First-principles data

r2SCAN+rVV10 predicts that Ba8AgGa2 (C2/m, #12) has a heat of formation of -0.23 eV/atom.

r²SCAN gives Pd2B (P-3m1, #164) a heat of formation of -0.18 eV/atom.

r2SCAN+rVV10 predicts that CdInPS (R3m) has a heat of formation of -0.56 eV/atom.

GGA-PBEsol predicts that TiV2Ga (Cmcm) has a heat of formation of -0.24 eV/atom.

r²SCAN gives L21 Pd2MnSn a heat of formation of -0.53 eV/atom.

HSE predicts that perovskite LaWN3 has a heat of formation of -1.03 eV/atom.

r2SCAN+rVV10 gives BaSiP2 (C2/c, #15) a heat of formation of -0.84 eV/atom.

r2SCANh gives Ba5Bi2O2 (Pnma, #62) a heat of formation of -1.94 eV/atom.

r²SCAN predicts that Hf6RuPb2 (P-62m) has a heat of formation of -0.26 eV/atom.

r²SCAN gives GeMoO2 (P-1, #2) a heat of formation of -1.39 eV/atom.

r2SCAN+rVV10 gives calcite-type TiBO3 a heat of formation of -2.91 eV/atom.

vdW-DF-cx predicts that Sn5Te6 (R-3m, #166) has a heat of formation of -0.25 eV/atom.

HSE predicts that K2SrNb5SbCl18 (P1, #1) has a heat of formation of -1.58 eV/atom.

r2SCAN+rVV10 gives Rb2AgNbTe4 (Fddd, #70) a heat of formation of -0.77 eV/atom.

r²SCAN predicts that Hf2AuAl3 (R-3m, #166) has a heat of formation of -0.59 eV/atom.

r2SCAN+rVV10 predicts that SrHg2Te3 (Cc, #9) has a heat of formation of -0.67 eV/atom.